Computed values

formula	space group	case	method	result
strontium zinc oxide	No. 166	(11-20) facet, 5.7 Å thick	DFT-r2SCAN	CBM depth below vacuum 2.00 eV
RuSc₆Te₂	No. 157	P_Te, 1 in every 6 substituted	DFT-PBEsol	density of electronic states g(E) within roughly 0.4 eV on either side of the Fermi level 0.943 states/eV per atom
ZrHf₅N₆	No. 8	-	DFT-PBEsol	density of electronic states g(E) within roughly 0.4 eV on either side of the Fermi level 0.240 states/eV per atom
rubidium pentafluoroantimonate	No. 63	Mg_Sb, 1 in every 4 substituted	DFT-HSE06	calculated max. energy gap near E_F 3.354 eV; calculated energy of the lowest unoccupied state relative to the highest occupied state 1.888 eV; net spin magnetisation per cell 1 μB; maximum local spin moment 0.205 μB